{"compound": "GaAlN2", "space_group": "Pmc2_1", "method": "DFT (PBEsol)", "formation energy [eV per atom]": -1.07}
{"compound": "CaB6", "space_group": "Pm-3m", "observed": "formation enthalpy = -28.6 kcal/mol (298 K)", "method": "DFT (PBEsol)", "formation energy [eV per atom]": -0.39}